{"formula": "Al3GaP4", "sg": "P-43m", "case": "Cu_Al, ordered phase of the alloy", "xc": "r2SCAN", "shortest Cu–P bond length, q = +1 [Å]": 2.32, "displacement of Cu from the lattice site in charge state +1 [Å]": 0.01, "shortest Cu–P bond length, q = -1 [Å]": 2.31, "displacement of Cu from the lattice site in charge state -1 [Å]": 0.01, "shortest Cu–P bond length, q = -2 [Å]": 2.29, "displacement of Cu from the lattice site in charge state -2 [Å]": 0.01}